Simulation summary

compound, symmetry, method, atomic volume [Å³ per atom]
Cs3Bi2ScS6, "C2/m, monoclinic", r2SCAN+rVV10, 29